Calculated properties

crystal, space group, method, result
TaCo₂Zn, Fm3̄m, DFT-r2SCAN, average Bader volume per Ta atom 13.7 Å³; average Bader volume per Co atom 13.0 Å³; average Bader volume per Zn atom 11.7 Å³
Hf₂Pt₃Au, P4mm, DFT-r2SCAN, average Bader volume per Hf atom 12.0 Å³; average Bader volume per Pt atom 20.2 Å³; average Bader volume per Au atom 19.9 Å³
Cs₂SeS, P2₁/c, r2SCAN+rVV10, average Bader volume per Cs atom 39.0 Å³; average Bader volume per Se atom 38.1 Å³; average Bader volume per S atom 36.3 Å³
Cs₂BeSnSe₄, Fddd, r2SCAN+rVV10, average Bader volume per Cs atom 39.9 Å³; average Bader volume per Be atom 2.5 Å³; average Bader volume per Sn atom 20.1 Å³; average Bader volume per Se atom 40.9 Å³